Calculated properties

Formula  Space group  System  Theory  Reflectance R at λ = 589 nm [%]  Index of refraction n for 589 nm light  Extinction coefficient κ (λ = 589 nm)  Index of refraction n for 193 nm light  Extinction coefficient κ (λ = 193 nm)
Al1 In3 P2 Sb2  #156  +0.5% equibiaxial strain in (10-10)  DFT (PBEsol)  41.07  4.351  0.950  0.884  2.314